* clean Ge(100)-p(2×2) surface with asymmetric dimers, surface Ge atom (bonded to 3 Ge, and to O of the adsorbate; 0.5 Å below the adsorbate-free surface's top heavy atom) beside the adsorbed product of the step MoO2Cl* → MoO2* + Cl* (earlier: MoO2Cl2 dissociates at its bond to Cl), coverage 0.78 per nm²: r²SCAN ΔSCF on r²SCAN+rVV10 geometries (remark: its lab check passed, but had no case like this; a 3p hole stands in for the 3d one; the product may have lower forms) Ge 3d5/2 binding energy (referenced to the vacuum level of the adsorbate-free surface, calibrated to one measured line) 34.19 eV, Ge 3d5/2 relative binding energy (substrate line set to zero) 0.39 eV, Ge 3d5/2 BE shift from the substrate line (initial-state part only) 0.21 eV, ΔBE_final(Ge 3d5/2) vs. substrate peak 0.18 eV
* clean, dimerized Si₀.₅Ge₀.₅(100) with p(2x2) dimer buckling, surface Ge atom (bonded to Si and 2 Ge, and to Ru of the adsorbate; 0.4 Å below the adsorbate-free surface's top heavy atom) beside intact adsorbed RuCp2, coverage 0.82 per nm²: r²SCAN ΔSCF on r²SCAN+rVV10 geometries (remark: its lab check passed, but had no case like this; one random arrangement of the alloy; partly dissociated, with a bond stretched by over 18%; a 3p hole stands in for the 3d one) Ge 3d5/2 binding energy (referenced to the vacuum level of the adsorbate-free surface, calibrated to one measured line) 33.77 eV, Ge 3d5/2 relative binding energy (substrate line set to zero) -0.15 eV, Ge 3d5/2 BE shift from the substrate line (initial-state part only) -0.06 eV, ΔBE_final(Ge 3d5/2) vs. substrate peak -0.09 eV